DFT results

According to PET-OMat-S (machine-learned potential), potassium magnesium cobalt hydride (K₂MgCoH₆) (space group P-3m1) (remark: without LO-TO splitting) has a highest Γ-point phonon frequency of 1410 cm-1.
At the PET-MAD-S 1.6 (machine-learned potential) level, bismuth indium sulfide (BiInS₃) (space group Pnma) (remark: without LO-TO splitting) shows a highest Γ-point phonon frequency of 319 cm-1.
At the optPBE-vdW level, IrRh2Zn (space group I4/mmm) (remark: without LO-TO splitting) shows a highest Γ-point phonon frequency of 229 cm-1.
At the PBEsol level, Nb₄W₃ intermetallic (space group Cm) (remark: without LO-TO splitting) shows a highest Γ-point phonon frequency of 251 cm-1.
At the PBEsol level, BaSrMgIn intermetallic (space group F-43m) (remark: without LO-TO splitting) shows a highest Γ-point phonon frequency of 152 cm-1.
At the MACE-MPA-0 (machine-learned potential) level, Pd4Sn (space group Fdd2) (remark: without LO-TO splitting) shows a highest Γ-point phonon frequency of 193 cm-1.
According to PET-OMAD-S (machine-learned potential), CuZn₂Al intermetallic (space group I4/mmm) (remark: without LO-TO splitting) has a highest Γ-point phonon frequency of 296 cm-1.
According to PBEsol, AgCuAl₃ intermetallic (space group I4mm) (remark: without LO-TO splitting) has a highest Γ-point phonon frequency of 264 cm-1.
According to PBEsol, NaAsS₂ (space group C2/c) (remark: without LO-TO splitting) has a highest Γ-point phonon frequency of 353 cm-1.
According to PBEsol, Ba2AuCu (space group Amm2) (remark: without LO-TO splitting) has a highest Γ-point phonon frequency of 125 cm-1.
At the PET-OMat-S (machine-learned potential) level, calcium silver phosphide (CaAg₄P₂) (space group P4₂/mnm) (remark: without LO-TO splitting) shows a highest Γ-point phonon frequency of 296 cm-1.
According to PBEsol, ZrCuGa intermetallic (space group P-6m2) (remark: without LO-TO splitting) has a highest Γ-point phonon frequency of 256 cm-1.
At the PBEsol level, V₃W₂Mo₃ intermetallic (space group Immm) (remark: without LO-TO splitting) shows a highest Γ-point phonon frequency of 293 cm-1.
At the PBEsol level, LiNbFeSn (space group F-43m) (remark: without LO-TO splitting) shows a highest Γ-point phonon frequency of 462 cm-1.
At the PBEsol level, V₄MoMn₅ intermetallic (space group P4/mmm) (remark: without LO-TO splitting) shows a highest Γ-point phonon frequency of 375 cm-1.
At the PBEsol level, CrPd₂Au₆ intermetallic (space group C2/m) (remark: not the ground state; without LO-TO splitting) shows a highest Γ-point phonon frequency of 207 cm-1.
According to PET-OMat-S (machine-learned potential), ScTa₄Fe₅ intermetallic (space group P4/mmm) (remark: without LO-TO splitting) has a highest Γ-point phonon frequency of 275 cm-1.
At the PET-MAD-S 1.6 (machine-learned potential) level, scandium molybdenum carbide (ScMoC₂) (space group P6₃/mmc) (remark: without LO-TO splitting) shows a highest Γ-point phonon frequency of 728 cm-1.
According to PBEsol, mercury zinc telluride (Hg₂ZnTe₃) (space group Cc) (remark: without LO-TO splitting) has a highest Γ-point phonon frequency of 176 cm-1.
At the PBEsol level, Sc₂SiS (space group R-3m) (remark: without LO-TO splitting) shows a highest Γ-point phonon frequency of 382 cm-1.
At the PBEsol level, TiCsO₆I (space group P312) (remark: without LO-TO splitting) shows a highest Γ-point phonon frequency of 669 cm-1.
At the PET-OMat-S (machine-learned potential) level, Ta₅Mn₄Fe intermetallic (space group P4/mmm) (remark: without LO-TO splitting) shows a highest Γ-point phonon frequency of 286 cm-1.
At the MACE-MPA-0 (machine-learned potential) level, VIr2Al8 (space group Immm) (remark: without LO-TO splitting) shows a highest Γ-point phonon frequency of 376 cm-1.
At the PBEsol level, FeRhCoGa intermetallic (space group F-43m) (remark: without LO-TO splitting) shows a highest Γ-point phonon frequency of 242 cm-1.